Simulation summary

r²SCAN+rVV10 run on In2SeS2 (space group P-3m1, no. 164) finished: volume = 23.6 Å³ per atom
r²SCAN+rVV10 run on Ca2SnSe3 (calcium tin selenide) (space group Immm, no. 71) finished: volume = 26.4 Å³ per atom
r²SCAN+rVV10 run on MgK2GeTe4 (space group I-42m, no. 121) finished: volume = 32.5 Å³ per atom
r2SCAN run on intermetallic Y3Co2Ga (space group P4/mmm, no. 123) finished: volume = 20.8 Å³ per atom
r²SCAN+rVV10 run on Rb2MgU2Se6 (rubidium magnesium uranium selenide) (space group C2/m, no. 12) finished: volume = 32.1 Å³ per atom
r2SCAN run on Ba2Ga3Si (barium gallium silicide) (space group P-6m2, no. 187) finished: volume = 27.8 Å³ per atom
r²SCAN+rVV10 run on Hg3ZrO2F6 (space group P-3m1) finished: volume = 17.8 Å³ per atom
r2SCAN run on intermetallic Ti2AlSn (space group I-4m2, no. 119) finished: volume = 17.7 Å³ per atom
r²SCAN+rVV10 run on Rb2HgCl4 (rubidium mercury chloride) (space group P2_1/m, no. 11) finished: volume = 31.9 Å³ per atom
r2SCAN run on intermetallic TaIrZn (space group Cmcm, no. 63) finished: volume = 15.7 Å³ per atom
r²SCAN+U+rVV10 run on K2SrMnCl6 (potassium strontium manganese chloride) (space group P2_1/c, no. 14) finished: volume = 27.5 Å³ per atom
r2SCAN run on intermetallic ZrTiAg (space group P4/nmm, no. 129) finished: volume = 19.2 Å³ per atom
r²SCAN+rVV10 run on Rb2Tc3Se6 (rubidium technetium selenide) (space group C2/c, no. 15) finished: volume = 25.0 Å³ per atom
r2SCAN run on intermetallic Zr8In (space group I4/mmm, no. 139) finished: volume = 23.0 Å³ per atom
r2SCAN run on intermetallic BaSn5 (space group Immm, no. 71) finished: volume = 31.0 Å³ per atom
r2SCAN run on CuPuZrS4 (copper plutonium zirconium sulfide) (space group Imma, no. 74) finished: volume = 22.2 Å³ per atom
r2SCAN run on LiBaLuS3 (lithium barium lutetium sulfide) (space group Cmcm, no. 63) finished: volume = 22.9 Å³ per atom
r²SCAN+rVV10 run on NpTeI (space group Pmmn) finished: volume = 40.8 Å³ per atom
r2SCAN run on Ag9Al2Sn (space group P4/mmm) finished: volume = 17.4 Å³ per atom
r²SCAN+rVV10 run on C10H8CaO11Zn (space group P2/c) finished: volume = 9.6 Å³ per atom
r²SCAN+rVV10 run on intermetallic Mg3InBi (space group Cmcm, no. 63) finished: volume = 24.0 Å³ per atom
r²SCAN+rVV10 run on C8H16N2S4 (space group P2_1/c, no. 14) finished: volume = 9.9 Å³ per atom
r2SCAN run on Sc2SbAs (space group P6_3/mmc, no. 194) finished: volume = 23.0 Å³ per atom
r2SCAN run on ScBi2O4F (space group P4/mmm, no. 123) finished: volume = 14.4 Å³ per atom